First-principles data

r2SCAN+U run on BaCu2V2O8 in No. 122 finished: shear modulus = 39 GPa, Young's modulus = 98 GPa
perturbation theory (r2SCAN) run on Cu2BeGeTe4 in I-4 finished: electronic permittivity, as AMSET was given it = 14.0
r2SCAN meta-GGA run on Hf3Sn in Cmcm finished: volume = 21.4 Å³/atom
r2SCANh run on La4Ti5Te3O24 in No. 1 finished: net magnetic moment = 0.00 μB/atom
optB86b-vdW run on Bi3InS6 in No. 160 finished: volume = 25.2 Å³/atom
r2SCAN meta-GGA run on CdAlAsSe in No. 160 finished: electronic permittivity = 7.46, lowest optical vibration at Γ = 52 cm⁻¹, highest vibration at Γ, with the longitudinal shift = 375 cm⁻¹, mean frequency of the polar vibrations = 146 cm⁻¹
Ziman's formula (on r2SCAN's electron-phonon coupling, with PBEsol's spin-orbit correction) run on ScPb in I41/amd finished: rise of the phonon-limited resistivity with temperature at 300 K in r2SCAN, with any correction for spin-orbit coupling = 0.357 % per K
r2SCAN meta-GGA run on Ba3Pt2Zn2As4(41-1) in No. 12 finished: surface energy = 0.50 J/m2
Eliashberg theory (on r2SCAN's linear response, with PBEsol's spin-orbit correction) run on ZrW2 in No. 227 finished: Sommerfeld coefficient γ in r2SCAN, with any correction for spin-orbit coupling = 3.62 mJ/(mol K²), superconducting temperature by anisotropic Eliashberg theory in r2SCAN, with any correction for spin-orbit coupling = 0.0 K, electron-phonon coupling λ = 0.21, superconducting temperature by isotropic Eliashberg theory = 0.0 K, product of λ and the phonons' mean square energy in r2SCAN, with any correction for spin-orbit coupling = 79 meV², logarithmic mean energy of the phonons that couple in r2SCAN, with any correction for spin-orbit coupling = 17.9 meV; vs experiment: superconducting temperature = 2.16 K
r2SCAN meta-GGA run on Ti6CO2 in No. 162 finished: shear modulus = 80 GPa, Young's modulus = 212 GPa
HSEsol run on In3AsS3 in No. 8 finished: calculated band gap = 1.17 eV
perturbation theory (r2SCAN) run on CdAlSbTe in No. 160 finished: electronic permittivity, as AMSET was given it = 9.0